Compound  Space group  Functional  Conduction-band density-of-states effective mass [m₀]  Conduction-band effective DOS at 300 K [cm⁻³]  Energy difference between the first and second conduction bands [eV]  Hole effective mass [m₀]  mdh* [m₀]  Hole effective density of states (Nv) at 300 K [cm⁻³]
Cs6UO6  R-3  r2SCAN+rVV10  17  1.7e+21  0.13  2.6  7.7  5.3e+20